Calculated properties

According to r2SCAN, CrU2N3 (space group Immm, orthorhombic) (remark: doubtful) has a density of states within about 0.4 eV of the Fermi level of 0.774 states/eV per atom, a spin polarisation near the Fermi level of 44.87 % and a largest spin moment on one atom of 1.750 μB.

At the EV93 level, neutral Bi_Br in BiSrCsBr6 (space group P312, trigonal) (27-atom simulation cell) shows a net spin moment of the cell of 2.001 μB and a largest spin moment on one atom of 0.875 μB.

At the optB86b-vdW level, a (001) slab of Sc3SeS2 (space group Immm, orthorhombic) (22.2 Å thin film) shows a density of states within about 0.2 eV of the Fermi level of 0.657 states/eV per atom.

According to HSE06, CoNi2Si3 (space group P4/mmm) has a theoretical band gap of 0.00 eV.

According to r2SCAN, neutral Zn_Au (next to 2 Ag, 3 Au and 7 Zn) in Zn5Ag2Au5 (space group C2/m, monoclinic) (36-atom simulation cell) (remark: doubtful) has a density of states within about 0.4 eV of the Fermi level of 0.275 states/eV per atom.

At the rev-vdW-DF2 level, an atomically thin sheet of GaNi3Te2 shows a work function of 4.44 eV.

At the r2SCAN level, CdMgSSe (space group P3m1, trigonal) shows a lattice constant a of 4.193 Å and a lattice constant c of 13.56 Å.

According to HSEsol, a (010) slab of Rh3MnSc2 (space group Cmmm, orthorhombic) (6.6 Å thin film) has a net magnetic moment of 0.80 μB per atom.

According to r2SCAN, Sn2AuNi2 (space group P3m1, trigonal) has a density of states within about 0.2 eV of the Fermi level of 0.378 states/eV per atom.

At the HSE06 level, MnHg2MgTe4 (space group P-4m2, tetragonal) shows a theoretical band gap of 1.00 eV.

According to r2SCAN+rVV10, the (111) surface of Rb2RuI6 (space group Fm-3m) (12.7 Å film) has a work function of 5.47 eV.

At the PBEsol level, PbSnSb2O4Cl2 (space group Amm2, orthorhombic) shows a density of 6.495 g/cm³, a mean distance to the nearest neighbour of 2.378 Å, a lattice constant a of 5.422 Å, a lattice constant b of 5.519 Å, a lattice constant c of 12.04 Å and a mean distance from Pb to its 4 nearest neighbours of 2.520 Å.

At the PBEsol level, Al2Zn2Mg (space group I4/mmm, tetragonal) shows a bulk modulus of 71 GPa.

At the HSE06 level, Na_Zr (18-fold site) in Ru12Zr2Si7 (space group P-6, hexagonal) (1 in every 4 substituted) (remark: doubtful: the cell isn't fully relaxed) shows a density of states within about 0.4 eV of the Fermi level of 0.294 states/eV per atom.

According to PBEsol+DMFT, the (11-20) surface of Rh2CoAl (space group P3m1) (6.7 Å film) has a largest lasting moment of a d shell in the paramagnet of 1.339 μB, a largest instantaneous moment of a d shell of 1.770 μB and a mass enhancement of the quasiparticles of 2.272.

At the PBEsol+D3 level, Hg2SiGeO6 (space group R-3) shows a formation energy of -1.66 eV per atom.

According to PET-OMat-S (machine-learned potential), a (110) slab of In5TiSc4 (space group P4/mmm, tetragonal) (6.6 Å thin film) has a surface energy of 0.95 J/m².

According to r2SCAN+rVV10, Cr_B in Mg3BN3 (space group P63/mmc, hexagonal) (1 in every 8 substituted) has a substitution energy of 4.07 eV.

At the HSE06 level, a (100) slab of Sn5SSe4 (space group I4/mmm, tetragonal) (8.4 Å thin film) shows an ionization potential of 4.90 eV.

At the PBEsol level, MoNiB2 (space group P21/m) shows a lowest optical phonon at the zone centre (negative if imaginary) of 154.6 cm⁻¹.

At the r2SCAN+rVV10 level, BiSbV2O8 (space group I-4, tetragonal) (remark: doubtful: the cell and its end members may not have kept one structure) shows an energy of mixing from BiVO4 and SbVO4 in the I41/a structure of 2.524 meV/atom.

At the rSCAN level, a (010) slab of Sn5MgTe6 (space group C2/m, monoclinic) (19.8 Å thin film) shows an ionization potential of 4.70 eV.

According to PBEsol, a (101) slab of Li6S2Se (space group I4/mmm, tetragonal) (11.9 Å thin film) has a theoretical band gap of 3.31 eV.

At the HSE06 level, the (100) surface of Na3TaS4 (space group I-42m) (12.3 Å film) shows a surface energy of 0.36 J/m².

According to HSE06, the (100) surface of Rb2CaCl2I2 (space group I4/mmm) (8.0 Å film) has a mean distance to the nearest neighbour of 3.067 Å, a distance between the film's outermost nuclei of 5.415 Å and a shortest distance between two atoms of 2.656 Å.

At the r2SCAN level, Zn2Ag2Ba (space group I4/mmm, tetragonal) shows a density of states within about 0.2 eV of the Fermi level of 0.438 states/eV per atom.

At the r2SCAN level, a (10-10) slab of SnAuGd (space group P63mc, hexagonal) (12.1 Å thin film) shows a density of states within about 0.2 eV of the Fermi level of 0.467 states/eV per atom, a spin polarisation near the Fermi level of 8.51 % and a largest spin moment on one atom of 7.222 μB.

At the r2SCAN+D3(BJ) level, In2Te5 (space group C2/m, monoclinic) (remark: doubtful) shows a hole mass (harmonic mean over directions) of 0.305 m_e.

According to PBEsol, a film with its surfaces parallel to the (0001) planes of Au2Pt3 (approximately 12 Å thick, {111} in cubic notation) (remark: doubtful) has a height between the outermost atoms of 9.372 Å.

According to r2SCAN, In3AsSb2 (space group P1, triclinic) has a density of states within about 0.4 eV of the Fermi level of 0.348 states/eV per atom.

At the r2SCAN level, IrScY (space group P31m, trigonal) shows a density of states within about 0.4 eV of the Fermi level of 0.981 states/eV per atom.

According to PET-OMat-S (machine-learned potential), Bi_Se in SnCdCu2S2Se2 (space group Fmm2, orthorhombic) (1 in every 8 substituted) has a substitution energy of 1.71 eV.